{"compound": "TiCuAl4", "space_group": "P4/nmm", "system": "(100) surface, 8.0 Å film", "method": "GGA-PBE", "surface energy per unit area [J m-2]": 0.58}
{"compound": "PtPdTe4", "space_group": "P21/c", "system": "(010) surface, 13.5 Å film", "method": "GGA-PBE", "remark": "doubtful: it includes the strain energy of another functional's geometry", "surface energy per unit area [J m-2]": 0.18}
{"compound": "WSiC2", "space_group": "#186", "method": "DFT-LDA", "average DOS within approximately ±0.4 eV of the Fermi level [states/eV per atom]": 0.404}
{"compound": "SnGe2SeTe2(11-20) surface", "space_group": "#156", "system": "6.3 Å thick film", "method": "LAK", "EA [eV]": 4.13}
{"compound": "SnGe", "space_group": "P3m1", "system": "In substituting for Sn (site 2 of 3), 1 in 12", "method": "r2SCAN meta-GGA", "average DOS within approximately ±0.4 eV of the Fermi level [states/eV per atom]": 0.125}
{"compound": "hafnium niobium nitride Hf3Nb5N8", "space_group": "#25", "system": "neutral niobium monovacancy (VNb) (site 3 of 4), 32-atom host supercell, chemical potentials taken from the elemental phases", "method": "GGA-PBEsol", "energy of formation [eV]": 2.13}
{"compound": "Li3PO4", "space_group": "P-43n", "system": "Pb substituting for Li, 1 in 12", "method": "GGA-PBE", "net spin magnetic moment per cell [μ_B]": 1, "maximum atom-resolved spin moment [μ_B]": 0.255}
{"compound": "silver iron arsenide AgFeAs", "space_group": "#129", "system": "(001) surface plane, 18.3 Å thick film", "method": "r2SCAN meta-GGA", "remark": "doubtful: it includes the strain energy of another functional's geometry", "surface energy per unit area [J m-2]": 0.83}
{"compound": "tungsten phosphide", "system": "slab cut parallel to the (100) plane, ≈9 Å thick, P → Sb substitution at the outermost P sites", "method": "GGA-PBE", "average DOS within approximately ±0.2 eV of the Fermi level [states/eV per atom]": 0.621}
{"compound": "intermetallic LiNiCdIn(110) surface", "space_group": "#216", "system": "6.8 Å thick film", "method": "GGA-PBEsol", "workfunction [eV]": 4.08}
{"compound": "TiMoS2Se2", "space_group": "P3m1", "system": "neutral Mo vacancy (next to 3 S and 3 Se), 36-atom cell, from the pure elements", "method": "DFT-LDA", "remark": "doubtful: it includes the strain energy of another functional's geometry", "energy of formation [eV]": 5.77}
{"compound": "intermetallic ZrTi2", "space_group": "#191", "system": "zirconium-site yttrium (YZr), dopant: Y, 16.7%", "method": "GGA-PBEsol", "a [angstrom]": 4.668, "cell parameter along the c axis [angstrom]": 3.004, "⟨d_NN⟩ (dopant site, 14-fold coordination) [angstrom]": 3.107, "relative change in mean atomic volume [%]": 1.664}